DFT results

Task: estimate the DFT-HSE06 result for an oxygen-site vacancy next to a chlorine substitutional on oxygen (VO–ClO) in m-zirconium(IV) oxide (charge -2, spin 1/2, on the O site with 4 Zr at a mean 2.21 Å and the O site with 3 Zr at a mean 2.09 Å, about C1 symmetry, nucleus: Zr with 7 O at 2.06 to 2.25 Å, 3.44 Å from the atom with the most spin) (remark: hardly checked against measurements for such a metal; much of the isotropic part may be the PAW potential's error; the isotropic part is numerically unsure by about 3 MHz; the orbital term is left out, and may be large; the isotropic part lacks core polarization).
Answer: ⁹¹Zr principal hyperfine coupling constant of smallest magnitude -5.37 MHz, ⁹¹Zr principal hyperfine coupling constant of intermediate magnitude -6.17 MHz and A(⁹¹Zr) principal value (largest in magnitude) -6.57 MHz

Q: What does DFT-HSE06 give for a vacancy of O in HfZrO4 in Pc (polar orthorhombic phase, Hf and Zr in alternate (001) planes, charge +1, spin 1/2, on the O site with 1 Hf and 2 Zr at a mean 2.11 Å, about C1 symmetry, nucleus: Zr with 6 O at 2.01 to 2.25 Å, 3.94 Å from the atom with the most spin) (remark: the isotropic part is numerically unsure by about 3 MHz; the isotropic part lacks core polarization)?
A: The ⁹¹Zr principal hyperfine coupling constant of smallest magnitude is -18.6 MHz, the ⁹¹Zr principal hyperfine coupling constant of intermediate magnitude is -20.9 MHz and the A(⁹¹Zr) principal value (largest in magnitude) is -45.0 MHz.